DFT results

compound	method	remark	formation energy referenced to solid Rh and gas-phase CH<sub>4</sub> and H<sub>2</sub> [eV]
Rh(CH2CHCCH2)Cp adsorbed on Rh(211)	optB88-vdW//rev-vdW-DF2	the same calculation in rev-vdW-DF2 missed its lab check	7.00